Q: What does AM05 give for rhombohedral AsCdLuS (space group R3m, rhombohedral) (at the lattice parameters of CdInAsS)?
A: The theoretical smallest direct gap is 1.367 eV.

Q: What does HSEsol give for cubic Lu2Se4Sr (space group Fd-3m, cubic)?
A: The theoretical smallest direct gap is 3.217 eV.

Task: estimate the LDA result for tetragonal AlBO4Zn (space group I-4, tetragonal) (P = 8 GPa).
Answer: theoretical smallest direct gap 4.951 eV

Q: What does RS-DDH give for tetragonal N2SnSr (space group I-42d, tetragonal) (at the lattice parameters of CaSnN2)?
A: The theoretical smallest direct gap is 2.984 eV.

Q: What does HSE06 give for Rb2KInBr4 (space group P2/m) (+1% uniaxial strain along [001])?
A: The theoretical smallest direct gap is 3.982 eV.

Q: What does r2SCAN+D3(BJ) give for trigonal La3LuO6 (space group P3m1, trigonal) (uniaxial strain ∥ [0001]: +3.6%)?
A: The theoretical smallest direct gap is 4.358 eV.

Q: What does PBEsol give for NaHSe (space group R-3m)?
A: The theoretical smallest direct gap is 2.436 eV.

Task: estimate the HSE12s result for tetragonal Cu2LiS4Sb (space group I-4, tetragonal).
Answer: theoretical smallest direct gap 1.774 eV and hole conductivity effective mass (directional harmonic mean) 0.618 m₀